First-principles data

[DFT (LDA)] GeMo2Si3 (space group C2) (remark: doubtful: it includes the strain energy of another functional's geometry): energy of formation = -0.39 eV/atom
[DFT-PBEsol] GaNSc3 (space group Pm-3m): energy of formation = -1.26 eV/atom
[DFT-HSE06] CaCu2NSi2 (space group I4/mmm): energy of formation = -0.40 eV/atom
[DFT (LDA)] PSSc (space group P4/nmm): energy of formation = -1.68 eV/atom
[DFT-PBEsol] CoSiV (space group P-62m): energy of formation = -0.60 eV/atom
[DFT-HSE06] Al3In4N7 (space group R3m) (remark: doubtful: two programs disagree under PBEsol): energy of formation = -0.46 eV/atom
[BLYP] MgPdSr (space group P-6m2): energy of formation = -0.65 eV/atom
[DFT-r2SCAN] Cd3Zn4S6Se (space group R3m): energy of formation = -0.87 eV/atom
[DFT-PBEsol] AsF4K (space group C2): energy of formation = -2.41 eV/atom
[PET-MAD-S 1.6 (machine-learned potential)] AlBa2In3Se4Te4 (space group Pm): energy of formation = -1.16 eV/atom
[SevenNet-0 (machine-learned potential)] LaO3Sc (space group R-3): energy of formation = -3.48 eV/atom
[DFT-HSE06] CaGeIn4S8 (space group R3m): energy of formation = -0.78 eV/atom
[SevenNet-l3i5 (machine-learned potential)] Fe2Ni3Au (space group P4/mmm): energy of formation = -0.01 eV/atom
[MACE-MPA-0 (machine-learned potential)] HfTaAl (space group Ima2) (remark: doubtful: it relaxed to a cell whose proportions differ from the given one's by over 8%): energy of formation = -0.18 eV/atom
[DFT-PBEsol] MoNbPtRu (space group Pmmm): energy of formation = -0.33 eV/atom
[DFT (LDA)] Zn4S2SeTe (space group P-4m2): energy of formation = -0.60 eV/atom
[DFT-HSE06] AsF5K2O (space group I4mm): energy of formation = -2.43 eV/atom
[DFT-r2SCAN] K2HgBr2Cl2 (space group C2/m): energy of formation = -1.54 eV/atom
[PET-OMat-S+D3(BJ) (machine-learned potential)] CsSrBiBr6 (space group P312): energy of formation = -1.73 eV/atom
[r2SCAN+rVV10] Ca2O6PbW (space group C2/m): energy of formation = -2.58 eV/atom
[WC] TaNbAsP (space group Pc) (remark: doubtful: it includes the strain energy of another functional's geometry): energy of formation = -0.85 eV/atom
[PET-OMat-S (machine-learned potential)] CaPt2SnZr (space group I-4m2): energy of formation = -0.85 eV/atom
[PET-OMat-S (machine-learned potential)] FeIr3 (space group P63/mmc) (remark: not the ground state): energy of formation = -0.05 eV/atom
[PET-OMat-S (machine-learned potential)] InNaS2 (space group P-3m1): energy of formation = -0.86 eV/atom